When a (20-25)-oriented Pb₄PtIr₃O₁₄ surface (R-3m) is calculated with DFT (PBEsol), the surface energy is 1.10 J/m2.
When a (101)-oriented TaMnAl surface (Cmcm) is calculated with DFT (r2SCAN), the surface energy is 2.38 J/m2.
When the (110) surface of K2AuAs (Cmcm) is calculated with DFT (r2SCAN), the surface energy is 0.34 J/m2.
We ran r2SCAN+rVV10 on the (0001) surface of Bi2ZnF12 (R-3) and found that its surface energy is 0.14 J/m2.